Pd3Zn3SnGe [Pm] was studied in GGA-PBE, where its density of states within about 0.2 eV of the Fermi energy equals 0.285 states/eV per atom. Within SCAN, NiAs-type MoN is found to have a density of states within about 0.2 eV of the Fermi energy of 0.444 states/eV per atom and a ⟨vF⟩ of 7.306 10⁵ m/s. Within LDA, rhombohedral HfNbCN [R3m, No. 160] (+3% uniaxial strain along [1-100], other dimensions held) is found to have a density of states within about 0.2 eV of the Fermi energy of 0.334 states/eV per atom, a ⟨vF⟩ of 6.692 10⁵ m/s, a strain energy of 16.48 meV/atom and a σ_uniaxial (tensile > 0) of 15.63 GPa. orthorhombic Hf2TaTiN4 [Cmmm, No. 65] was studied in r²SCAN, where its density of states within about 0.2 eV of the Fermi energy equals 0.382 states/eV per atom. cubic Laves phase LaIr2 (-1.2% uniaxial strain along [110]) was studied in GGA-PBEsol, where its density of states within about 0.2 eV of the Fermi energy equals 0.539 states/eV per atom, its strain energy equals 1.844 meV/atom and its σ_uniaxial (tensile > 0) equals -2.507 GPa. trigonal NbReSSe3 [P3m1, No. 156] was studied in LDA+SOC, where its density of states within about 0.2 eV of the Fermi energy equals 0.804 states/eV per atom. orthorhombic NbMoN2 [Pmm2, No. 25] was studied in GGA-PBEsol, where its density of states within about 0.2 eV of the Fermi energy equals 0.388 states/eV per atom and its ⟨vF⟩ equals 4.582 10⁵ m/s. tetragonal Ni3Al5 [P4/mmm, No. 123] was studied in GGA-PBE (remark: doubtful: the k-mesh, or the interpolation on it, may be too coarse), where its density of states within about 0.2 eV of the Fermi energy equals 0.273 states/eV per atom. CuSn2ZnO4 [P4mm] was studied in r²SCAN+rVV10 (remark: doubtful), where its density of states within about 0.2 eV of the Fermi energy equals 0.304 states/eV per atom. hexagonal CuSe [P63/mmc, No. 194] (started as NiAs type) was studied in PBEsol+D3(BJ), where its density of states within about 0.2 eV of the Fermi energy equals 0.593 states/eV per atom and its ⟨vF⟩ equals 5.735 10⁵ m/s. Within GGA-PBE, hexagonal close-packed Ti (at 2 GPa) is found to have a density of states within about 0.2 eV of the Fermi energy of 1.073 states/eV per atom, a ⟨vF⟩ of 2.748 10⁵ m/s and a ΔH relative to P6/mmm of 8.86 meV/atom. RuNiAl2 [P4/mmm] (+1% biaxial strain in the (110) plane) was studied in GGA-PBE, where its density of states within about 0.2 eV of the Fermi energy equals 0.353 states/eV per atom and its ⟨vF⟩ equals 5.283 10⁵ m/s. Within GGA-PBEsol, SrAl2PbO6 [P4/mmm] (at 8 GPa) is found to have a density of states within about 0.2 eV of the Fermi energy of 0.488 states/eV per atom. monoclinic PdAg3Cu2Sn2 [Pm, No. 6] (-1% biaxial strain in the (100) plane) was studied in GGA-PBE, where its density of states within about 0.2 eV of the Fermi energy equals 0.293 states/eV per atom. fcc Au was studied in r²SCAN, where its density of states within about 0.2 eV of the Fermi energy equals 0.271 states/eV per atom, its ⟨vF⟩ equals 14.26 10⁵ m/s, its C11 equals 170.7 GPa, its C12 equals 146.4 GPa and its C44 equals 29.80 GPa. As measured, it has a C11 of 186 GPa (fcc, single crystal, 298 K), a C12 of 162.98 GPa (single crystal, 296.5 K) and a C44 of 42 GPa (cubic, single crystal, 296.5 K). Within LAK, trigonal GeSi2C2Sn [P3m1, No. 156] is found to have a density of states within about 0.2 eV of the Fermi energy of 0.087 states/eV per atom.